Simulation summary

| Formula | Symmetry | System | Functional | Remark | Substitutional energy [eV] |
|---|---|---|---|---|---|
| NbTi2Si2C5 | P3m1 | Ga substituting for Si (site 1 of 2), 1 in 8 | r2SCAN+SOC | - | 0.68 |
| Zn2Ag2Sr3P4 | P-3m1, trigonal | Si-for-P substitution (SiP) (4-fold site), 1 in 16 | DFT-r2SCAN | - | 1.59 |
| K2Li2RhO4 | C2/m | Se substituting for O (3-fold site), 1 in 16 | MS1 | doubtful: it includes the strain energy of another functional's geometry | 2.83 |
| Al2Ga5InN8 | C222, orthorhombic | P-for-N substitution (PN) (next to 1 Al, 2 Ga and 1 In), 1 in 16 | r2SCAN+rVV10 | - | 2.60 |